Calculated properties

With HSE06 on r²SCAN geometries, we obtain for an O atom (bonded to 3 In and 1 Zn; 2.43 Å from the defect) at an O vacancy holding two H (charge 0; as two H on metals; the missing O was bonded to 1 In, 1 Ga and 2 Zn; nearest metals Ga at 1.9 Å, Zn at 2.1 Å, Zn at 3.1 Å, In at 3.3 Å and In at 3.4 Å) in amorphous phase of InGaZnO4 (270 K/ps quench) (remark: such values missed their lab check; a learned potential made the glass; includes a lasting rearrangement of the glass) a ¹⁷O C_Q of -2.66 MHz.
Calculations on an O atom (bonded to 3 Ga at 1.85 to 1.91 Å) (the lower in coupling of 2 such) in amorphous Ga2O3 (defect-free, quenched sample 1) with LAK on r²SCAN geometries (remark: such values missed their lab check; a learned potential made the glass) yield a ¹⁷O C_Q of 4.90 MHz.
With LAK on r²SCAN geometries, we obtain for an O atom (bonded to 2 In and 1 Ga; 1.91 Å from the defect) at interstitial H (charge +1; as a hydroxyl; nearest metals In at 2.5 Å, In at 2.7 Å, Ga at 2.7 Å, In at 2.8 Å and In at 2.9 Å) in amorphous In-Ga-Zn oxide (In:Ga:Zn = 10:1:1) (remark: such values missed their lab check; a learned potential made the glass; includes a lasting rearrangement of the glass) a ¹⁷O C_Q of 4.58 MHz.
With LAK on r²SCAN geometries, we obtain for an O atom (bonded to 2 In and 2 Zn; 3.03 Å from the defect) at an O vacancy holding one H (charge -1; as H on metal; the missing O was bonded to 1 In, 1 Ga and 2 Zn; nearest metals Zn at 2.1 Å, In at 2.3 Å, Zn at 2.3 Å, Ga at 2.5 Å and Ga at 3.4 Å) in amorphous In-Ga-Zn oxide (In:Ga:Zn = 1:1:2) (remark: such values missed their lab check; a learned potential made the glass; metals trap two of the electrons, and in HSE06 such forms are almost never as stable as charge +1; includes a lasting rearrangement of the glass) a ¹⁷O C_Q of 1.84 MHz.